rhombohedral CePb2TaO6 [R3] by MACE-MPA-0 (machine-learned potential) => enthalpy of formation -2.44 eV per atom
CaZnSn2O6 [R3] by SevenNet-l3i5 (machine-learned potential) => enthalpy of formation -1.88 eV per atom